Simulation summary

formula & symmetry & case & theory & remark & density of states within about 0.4 eV of the Fermi level [states/eV per atom] \\
\hline
HfZr3C4 & Cmmm & - & DFT (PBE) & - & 0.160 \\
rhombohedral PbSi3 & R3m & substitutional As on the Si site (AsSi) (next to 3 Pb and 1 Si), with 16.7% arsenic & DFT (PBEsol) & - & 0.387 \\
hexagonal NbS2 (niobium disulfide) & P63/mmc & neutral missing S atom (VS), 24-site supercell & optB88-vdW & doubtful & 0.560 \\
trigonal TaWS3Se & P3m1 & substitutional Sb on the Ta site (SbTa), 1 of 4 replaced & DFT (PBE) & - & 0.239 \\